Calculated properties

reaction PtO(MeCp)* → PtO* + (MeCp)* on Pt(111) by rev-vdW-DF2 (remark: the barrier may be far too high, as the path may not begin at the reactant's lowest pose) -> Pt-C separation at the saddle point for the dissociating bond 2.56 Å, ν_imag of the transition state (magnitude, slab frozen) 154 cm-1, net QTAIM charge on the adsorbate in the transition state 0.11 e, zero-point energy correction to the forward activation energy -0.03 eV